Calculated properties

[rev-vdW-DF2//r2SCAN+rVV10] α-cristobalite SiO2(101) with 4.9 single silanols per nm², reaction O-GeH3* + H2O → O-GeH2(OH)* + H2 (co-reactant's ligand exchange; following O-H* + Ge2H6 → O-GeH3* + GeH4; the grafted Ge is bonded to one O of the surface; GeH3 = germyl), 1.63 nm² cell (remark: r2SCAN+rVV10 missed its lab check on barriers): reaction barrier with respect to the adsorbed initial state = 1.70 eV, transition-state energy relative to the separated reactants = 1.03 eV, reverse barrier from the adsorbed products = 1.70 eV
[r2SCAN+rVV10] H-terminated Ge(111) (one H per surface Ge atom), etch step Cl2(g) → Cl (on a further Ge) + Cl (on the site's neighbour Ge), with the surface's Ge-Ge and Ge-Ge parted, and Ge-H formed (the first reaction of Cl2 near the Ge-Ge back bond of (*Ge)3GeH), in-plane cell area of 1.25 nm² (remark: this method missed its lab check on barriers; a lower path may exist; another bond may react more easily): activation energy Ea with respect to the adsorbed reactant state = 0.47 eV, transition-state energy relative to the separated reactants = 0.17 eV, activation energy of the reverse reaction = 1.20 eV, overall activation energy (maximum energy increase from any state to any subsequent state) = 0.47 eV
[RPBE//r2SCAN+rVV10] Si(111), with one Cl on each top Si atom, etch step (*Si)3SiCl + H2O(g) → (*Si)2SiCl(OH) + *SiH (H2O breaking the Si-Si back bond), 1.15 nm² cell (remark: r2SCAN+rVV10 missed its lab check on barriers): activation energy Ea with respect to the adsorbed reactant state = 2.80 eV, transition-state energy relative to the separated reactants = 2.86 eV, activation energy of the reverse reaction = 1.63 eV, overall activation energy (maximum energy increase from any state to any subsequent state) = 2.86 eV
[RPBE//r2SCAN+rVV10] otherwise clean Si(001)-2×1, with its top layer of Ge, reaction PHC(CH3)3* → PH* + H* + CH2C(CH3)2(g) (β-hydride elimination; the group's β H atom goes to a surface Ge atom that is two bonds from its site) at the two atoms of one dimer (Ge-PHC(CH3)3 and Ge-H), 2.36 nm² cell (remark: not checked against measurements): forward activation energy = 2.09 eV, Ea,rev (from an intermediate) = 1.35 eV
[HSE06-D3(BJ)//r2SCAN+rVV10] NH2/NH-terminated β-Si3N4(0001) (6.0 NH2/nm², 6.0 NH/nm²), etch step (*N)2(*NH)Ge(NH2) + HF(g) + H2O(g) → (*N)2(*NH)GeF + H2O(g) + NH3(g) (HF replacing NH2, with H2O as the proton's relay; Ge in place of the reacting Si atom), in-plane cell area of 1.50 nm² (remark: r2SCAN+rVV10 missed its lab check on barriers): activation energy Ea with respect to the adsorbed reactant state = 0.99 eV